{"formula": "NbCo2", "sg": "Fd-3m", "case": "neutral Nb-on-Co antisite, 24-atom cell, Co-rich", "xc": "PET-OMat-S (machine-learned potential)", "E_f [eV]": 1.39}
{"formula": "Pt4SiGe3", "sg": "#6", "xc": "DFT-r2SCAN", "formation energy [eV per atom]": -0.53}
{"formula": "CsRbMnHgF6", "sg": "#216", "xc": "PBEsol+U", "remark": "doubtful", "cell volume per atom [Å^3/atom]": 17.1}
{"formula": "HfZr2N3(10-10) surface", "sg": "#164", "case": "5.6 Å film", "xc": "DFT-r2SCAN", "DOS within ~0.2 eV of EF [states/eV per atom]": 0.397}
{"formula": "wurtzite ZnS(10-10) surface", "case": "13.1 Å film", "xc": "DFT-PBEsol", "E_surf [J m-2]": 0.47}
{"formula": "LiCuBr2", "sg": "Pmn21", "case": "(100) surface, 4.0 Å film", "xc": "DFT-PBEsol", "mean nearest-neighbour (NN) spacing [Å]": 2.364, "extent of the slab's atomic coordinates along the surface normal [Å]": 2.437, "shortest interatomic contact [Å]": 2.322}
{"formula": "Al(001) surface", "case": "14.1 Å film", "xc": "DFT-PBEsol", "mean nearest-neighbour (NN) spacing [Å]": 2.829, "extent of the slab's atomic coordinates along the surface normal [Å]": 12.03, "shortest interatomic contact [Å]": 2.818}
{"formula": "InGaS2", "case": "Pb replacing Ga (Pb_{Ga}) in a sheet, 1 in 9", "xc": "DFT-r2SCAN", "remark": "doubtful", "E_vac − E_VBM [eV]": 5.45}
{"formula": "Al2BAs3(11-20) surface", "sg": "#156", "case": "7.6 Å film", "xc": "PET-MAD-S 1.6 (machine-learned potential)", "E_surf [J m-2]": 0.70}
{"formula": "ThFe2CSi(100) surface", "sg": "#63", "case": "7.7 Å film", "xc": "DFT-PBEsol", "DOS within ~0.2 eV of EF [states/eV per atom]": 0.848, "spin polarization near the Fermi level [%]": -26.86, "maximum spin magnetic moment on a single atom [μ_B]": 1.040}
{"formula": "Ga2AlAs2Sb", "sg": "#119", "xc": "DFT-PBE", "lowest zone-centre optic mode frequency (negative when imaginary) [cm^-1]": 58.06}
{"formula": "TaNb2CN2(010) surface", "sg": "#44", "case": "4.4 Å film", "xc": "PET-MAD-S 1.6 (machine-learned potential)", "E_surf [J m-2]": 1.41}
{"formula": "BaSrNb2O6", "sg": "P4/mmm", "case": "neutral O vacancy (site 3 of 3), 30-atom cell, from the pure elements", "xc": "SevenNet-l3i5 (machine-learned potential)", "E_f [eV]": 6.01}
{"formula": "Mg3CdSnSiO8", "sg": "#160", "xc": "PW91", "remark": "doubtful: it includes the strain energy of another functional's geometry", "formation energy [eV per atom]": -2.20}
{"formula": "WMoO4", "sg": "#8", "xc": "PBE+D3(BJ)", "lattice parameter a [Å]": 10.10, "unit-cell parameter b [Å]": 2.824, "lattice parameter c [Å]": 4.892, "mass per unit volume [g cm⁻³]": 8.294, "mean nearest-neighbour (NN) spacing [Å]": 2.035, "average distance d_avg from W to the 6 nearest atoms [Å]": 2.037}
{"formula": "ZrTiS2Se2", "sg": "#6", "case": "sheet, 1 layer", "xc": "DFT-r2SCAN", "remark": "doubtful", "E_vac − E_VBM [eV]": 5.66}
{"formula": "TaSnS4", "case": "Bi replacing Ta (Bi_{Ta}) in a sheet, 1 in 6", "xc": "DFT-PBEsol", "WF [eV]": 5.53}
{"formula": "Mn4Co2CuAuAl8", "sg": "#69", "xc": "DFT-PBEsol", "cell volume per atom [Å^3/atom]": 12.7}
{"formula": "β-GaS", "case": "P replacing S (P_{S}), 1 in 16", "xc": "DFT (LDA)", "remark": "doubtful: the moment doesn't fit the electron count, so bands are partly filled on this k-mesh", "total magnetic moment per cell [μ_B]": 0.615, "maximum spin magnetic moment on a single atom [μ_B]": 0.079}
{"formula": "6H-CdI2", "sg": "#164", "case": "sheet, 4 layers", "xc": "revPBE+D3(BJ)", "electron affinity (EA) [eV]": 3.69}
{"formula": "PtPdTe4", "sg": "#14", "xc": "DFT-PBEsol", "formation energy [eV per atom]": -0.31}
{"formula": "B20 RhGe(001) surface", "case": "12.1 Å film", "xc": "DFT-PBEsol", "WF [eV]": 4.59}
{"formula": "Sn3GeO8", "sg": "Pmmm", "case": "Bi substituting for Sn (site 3 of 3), 1 in 6", "xc": "B3LYP", "theoretical width of the largest electronic gap close to EF [eV]": 1.250, "theoretical electronic gap between occupied and empty levels [eV]": 0.000}
{"formula": "InGa(110) surface", "sg": "#221", "case": "10.0 Å film", "xc": "DFT (LDA)", "WF [eV]": 4.09}